Calculated properties

Crystal	Space group	Case	Theory	Result
LiBrF6	R-3m	-	HSE06	calculated smallest direct gap 5.098 eV; hole mass (harmonic mean over directions) 3.830 m_e
Zn2Ba4PNAs2	Pm	(001) in-plane biaxial strain of -1%	r²SCAN50	calculated smallest direct gap 3.320 eV